Formula, Symmetry, Case, experimental value, Method, Remark, Result
HfMoC, "P31m, no. 157", -, -, PET-OMat-S (machine-learned potential), -, shear modulus (Hill average) 95.15 GPa; Young's modulus (Hill average) 250.0 GPa; elastic constant C11 344.4 GPa; elastic constant C12 147.0 GPa; elastic constant C13 172.8 GPa; elastic constant C33 342.2 GPa
Ti3Sn, Pm-3m, +1% uniaxial strain along [111], -, DFT (PBEsol), doubtful, mean Fermi velocity 1.897 10⁵ m/s
SnGe₄C, "I4̄m2, no. 119", (001) plane strained biaxially by -0.75%, -, PET-OMAD-S (machine-learned potential), -, "energy relative to the unstrained cell 0.784 meV/atom; mean in-plane stress, positive in tension -0.830 GPa"
Au₂AgZn, "P4/mmm, no. 123", -, -, DFT-LDA, -, lowest optical phonon at the zone centre (negative if imaginary) 78.04 cm⁻¹
CaPd₃B, "P4mm, no. 99", "[001], [110] shear strain component = +4.5%", -, HSE12s, -, lowest optical phonon at the zone centre (negative if imaginary) 104.1 cm⁻¹
MgMn₂Au₃, "P4/mmm, no. 123", -, -, HISS, not the ground state, density of states within about 0.2 eV of the Fermi level 0.274 states/eV per atom; spin polarisation near the Fermi level -17.49 %; largest spin moment on one atom 4.593 μB
K3RbBeAs2, R3m, -, -, SevenNet-0 (machine-learned potential), -, energy of formation -0.4 eV/atom
gallium telluride (GaTe), "R3̄m, no. 166", -, "GaTe (monoclinic, C2/m): density 5.44 g/cm³", r2SCAN+D3(BJ), -, lattice constant a 4.084 Å; lattice constant c 25.30 Å; density 5.380 g/cm³; mean distance to the nearest neighbour 2.541 Å; shortest distance from Te to its first shell of neighbours 2.666 Å; longest distance from Te to its first shell of neighbours 2.666 Å
BeCdGe₂As₄, "I4̄, no. 82", -2% [001] uniaxial strain, -, DFT (PBEsol), -, calculated smallest direct gap 0.435 eV
TaIrSi, "F4̄3m, no. 216", -, -, MS2, doubtful: it includes the strain energy of another functional's geometry, energy of formation -0.6 eV/atom
LaV2CoIr, Cmcm, -, -, r2SCAN+rVV10, -, energy of formation -0.3 eV/atom
SnGe₃, "Cm, no. 8", -, -, DFT-LDA, -, density of states within about 0.4 eV of the Fermi level 0.093 states/eV per atom
LaAuGa₆, "P4/mmm, no. 123", (100) plane strained biaxially by +2%, -, PET-OMat-S (machine-learned potential), -, "energy relative to the unstrained cell 3.717 meV/atom; mean in-plane stress, positive in tension 1.445 GPa"
BeZnS₂, "R3m, no. 160", (0001) plane strained biaxially by -0.8%, -, HSE06 hybrid DFT, -, calculated smallest direct gap 4.497 eV
GaPOSeS₂, "P1, no. 1", -, -, DFT (PBEsol), -, static permittivity 8
CuAuSn, F-43m, -, -, r2SCAN meta-GGA, -, density 11.04 g/cm³; mean distance to the nearest neighbour 2.646 Å; lattice constant a 6.110 Å; mean distance from the Au site to its 4 nearest neighbours 2.646 Å